According to HSE06, BaKSb (P6_3/mmc) has a lattice parameter a of 6.031 angstrom, a unit-cell parameter c of 7.441 angstrom, a mass density of 4.225 g/cm³, an average nearest-neighbor distance of 3.562 angstrom and an average nearest-neighbor distance around K (CN = 14) of 3.915 angstrom.

According to HSE06, AlRbS2 (Ama2) has a lattice parameter a of 5.809 angstrom, a cell parameter along the b axis of 12.43 angstrom, a unit-cell parameter c of 7.183 angstrom, a mass density of 2.262 g/cm³, an average nearest-neighbor distance of 2.527 angstrom and an average nearest-neighbor distance around Al (CN = 4) of 2.251 angstrom.

According to r²SCAN, La2BaO2 (I4/mmm) has a lattice parameter a of 4.185 angstrom, a unit-cell parameter c of 19.83 angstrom, a mass density of 4.276 g/cm³, an average nearest-neighbor distance of 2.744 angstrom and an average nearest-neighbor distance around La (CN = 4) of 2.384 angstrom.

According to r²SCAN+rVV10, a two-dimensional crystal of Ga2Mn2Se5 (parallel-stacked bilayer with Se directly above non-interfacial Se) has a lattice parameter a of 3.865 angstrom, an average nearest-neighbor distance of 2.471 angstrom, a geometric thickness (center to center of the outermost atoms) of 28.73 angstrom and an interlayer separation d (center to center) of 15.97 angstrom.

According to r²SCAN, Lu (P6_3/mmc) has a lattice parameter a of 3.512 angstrom, a unit-cell parameter c of 5.459 angstrom, a mass density of 9.963 g/cm³, an average nearest-neighbor distance of 3.400 angstrom and an average nearest-neighbor distance around Lu (CN = 12) of 3.456 angstrom. As measured, it has a = 3.5, c = 5.5 Å (hcp) and a density of 9842 kg/m³, or 9.842 g/cm³ (hexagonal).

According to HSE06, chalcopyrite MgGeAs2 has a lattice parameter a of 5.955 angstrom, a unit-cell parameter c of 11.11 angstrom, a mass density of 4.162 g/cm³, an average nearest-neighbor distance of 2.480 angstrom and an average nearest-neighbor distance around As (CN = 4) of 2.525 angstrom.

At the PBEsol level, ReAuGa2 (Pmma) shows a lattice parameter a of 6.756 angstrom, a cell parameter along the b axis of 2.765 angstrom, a unit-cell parameter c of 6.772 angstrom, a mass density of 13.72 g/cm³, an average nearest-neighbor distance of 2.587 angstrom and an average nearest-neighbor distance around Re (CN = 12) of 2.733 angstrom.

According to HSE06, BaKP (F-43m) has a lattice parameter a of 7.633 angstrom, a mass density of 3.097 g/cm³, an average nearest-neighbor distance of 3.305 angstrom and an average nearest-neighbor distance around K (CN = 4) of 3.305 angstrom.